Simulation summary

B13C4N13 [Cc] / r2SCAN+rVV10 / cell volume per atom 9 Å3/atom
Ba2BiZnO6 [Fm-3m] / r²SCAN / cell volume per atom 14 Å3/atom
Rb2Pt2CuAg [Pmmn] / r²SCAN / formation energy from the elements 0.2 eV/atom
Ra3AcHf2Zr2O12 [Pn-3m] / r²SCAN / magnetic moment 0.0 μ_B/atom
KPt3In [P63/mmc] / r²SCAN / cell volume per atom 29 Å3/atom
hexagonal Y2O2S [P-3m1] / r²SCAN / hole effective mass in the lightest direction 0.81 m_0 / m_h* along the heaviest direction 6.62 m_0 / valence-band DOS effective mass 3.11 m_0 / separation ΔE between the top valence band and the next lower band at the hole band edge 0.00 eV / smallest separation ΔE_min to the next band for near-edge hole states 0.00 eV / magnitude of the exchange splitting of the valence band edge 0.00 eV
Rb2SrF4 [Pbam], (111) surface / r2SCAN+rVV10 / specific surface energy 0.5 J m-2
KBaBiSnO6 [F-43m] / r²SCAN / modulus of rigidity 93 GPa / Young's modulus 224 GPa
TiRu4Si5 [P4/mmm] / r²SCAN / formation energy from the elements -0.7 eV/atom
MgInAlP2Se [Pc] / r2SCAN+rVV10 / cell volume per atom 24 Å3/atom
tin dioxide [Pbcn] / G0W0@r2SCAN (with r2SCAN's spin-orbit coupling added) / calculated direct QP gap (G₀W₀+SOC) 3.68 eV / calculated minimum direct gap minus fundamental gap from G0W0 with spin-orbit coupling 0.04 eV
Co2GaGe (110) surface [Fm-3m] / r²SCAN (remark: on (110), nearest to Co) / r2SCAN activation energy for H2 dissociation from the gas phase 0.04 eV